HSE06 run on MnFeO(PO4) (Pnma) finished: calculated band gap = 2.12 eV